Computed values

Ca3Ga2 (C2/c, #15) was studied in r²SCAN, where its mean Bader basin volume V_Bader of Ca equals 16.9 Å³ and its mean Bader basin volume V_Bader of Ga equals 42.5 Å³. Within r2SCAN shifted to the HSE06 gap, SrSn2F11 (Cmmm) is found to have an optical absorption edge at 1 μm⁻¹ (direct transitions only) of 5.00 eV, a calculated E_onset − E_g of 0.52 eV, an optical absorption edge at 10 μm⁻¹ (direct transitions only) of 6.50 eV, a 589 nm absorption coefficient due to k-conserving transitions of 0.00 per μm and an ideal PCE at 0.5 μm absorber thickness (direct transitions only) of 0.0 %. Within r²SCAN, MoCrC (P2_1/c, #14) is found to have a Fermi-level density of states of 0.64 per eV per atom. double perovskite Ba2MnWO6 (Fm-3m) was studied in r2SCAN+U, where its C11 equals 208 GPa, its C12 equals 98.4 GPa and its C44 equals 79.1 GPa. Within r2SCAN+rVV10 shifted to the HSE06 gap, Sr2GaSbTe5 (Cmc2_1, #36) is found to have a calculated E_onset − E_g of 0.56 eV, an optical absorption edge at 10 μm⁻¹ (direct transitions only) of 2.03 eV, a 589 nm absorption coefficient due to k-conserving transitions of 13 per μm and an ideal PCE at 0.5 μm absorber thickness (direct transitions only) of 17.0 %. Within r²SCAN, BaSn3 (R-3m, #166) is found to have a mean Bader basin volume V_Bader of Ba of 28.3 Å³ and a mean Bader basin volume V_Bader of Sn of 33.6 Å³. Within r²SCAN, AgNbO3 (Pm-3m, #221) is found to have an effective mass of electrons of 0.44 m_0. Within r²SCAN, KN5 (Pnma, #62) is found to have an energy above hull (E_hull) of 125 meV atom⁻¹, an atomisation energy per atom of 4.14 eV/atom and a density of 1.97 g/cm³. Experiment gives KN5 (phase not stated) a density of 2.002 g/cm³ (single crystal, 150 K, X-ray diffraction).